trigonal BiIr2O6 [P-31m, no. 162]
functional: HSE06
calculated band gap: 0.76 eV

CsN3S2O4 [P21/c]
functional: r2SCAN
calculated band gap: 3.04 eV